DFT results

gallium selenide (GaSe), sheet, under -0.8% of biaxial strain in its plane; PBEsol; EA: 3.6 eV
(001)-oriented scheelite-type NaO4I surface (I41/a, tetragonal), 14.7 Å film; r2SCAN; EA: 5.9 eV